Calculated properties

At the r2SCAN+D3(BJ) level, CaLaAsS [R3m] (remark: doubtful) shows an orientationally averaged electronic relative permittivity εr,∞ of 8.090 and a static refractive index n(0) averaged over directions of 2.844.

According to r2SCAN+D3(BJ)-ATM, Cs2H2SeS [Pm] has an orientationally averaged electronic relative permittivity εr,∞ of 2.765 and a static refractive index n(0) averaged over directions of 1.663.

At the GGA-PBEsol level, LiScRhAs [F-43m] (remark: doubtful) shows an orientationally averaged electronic relative permittivity εr,∞ of 20.07 and a static refractive index n(0) averaged over directions of 4.480.

At the LDA level, In2Te5 [I4/m] (remark: doubtful) shows an orientationally averaged electronic relative permittivity εr,∞ of 17.87 and a static refractive index n(0) averaged over directions of 4.228.

According to GGA-PBEsol, LiAgIn2S4 [I-4] (remark: doubtful) has an orientationally averaged electronic relative permittivity εr,∞ of 6.358 and a static refractive index n(0) averaged over directions of 2.522.

According to r²SCAN, Cs2CaI4 [I4/mmm] has an orientationally averaged electronic relative permittivity εr,∞ of 2.936, a static refractive index n(0) averaged over directions of 1.713 and a refractive index difference ne − no of -0.009.

According to GGA-PBEsol, KSnBr3 [R3c] (remark: doubtful) has an orientationally averaged electronic relative permittivity εr,∞ of 5.217 and a static refractive index n(0) averaged over directions of 2.284.

According to GGA-PBEsol, Ba3Y4O9 [R3] has an orientationally averaged electronic relative permittivity εr,∞ of 4.276, a static refractive index n(0) averaged over directions of 2.068 and a refractive index difference ne − no of 0.024.